clean ruthenium (0001) surface, dicarbonyl(cyclopentadienyl)cobalt adsorbed on a full inhibitor layer of aniline (bound by aniline → C6H6N* + ½ H2; 1.9 per nm²), less one molecule per cell,, in-plane cell area 1.57 nm² / r2SCAN+rVV10 / d_min(C_molecule–Ru_surface): 2.07 Å / Co height of the precursor above the pristine layer's top heavy atom: 0.0 Å / Bader charge of the adsorbate: -1.18 e